Simulation summary

Compound	Symmetry	Method	Result
HfCoRu$_2$C (hafnium cobalt ruthenium carbide)	P4/mmm, tetragonal	r2SCAN meta-GGA	number of 5d electrons per hafnium atom in filled states 2.8; band center ε_5d − E$_F$ of occupied Hf states -3.29 eV; number of 3d electrons per cobalt atom in filled states 7.7; band center ε_3d − E$_F$ of occupied Co states -2.35 eV; number of 4d electrons per ruthenium atom in filled states 7.1; band center ε_4d − E$_F$ of occupied Ru states -3.15 eV
Ti$_2$CrPtN (titanium chromium platinum nitride)	P4/mmm, tetragonal	r2SCAN meta-GGA	number of 2p electrons per nitrogen atom in filled states 4.2; band center ε_2p − E$_F$ of occupied N states -6.01 eV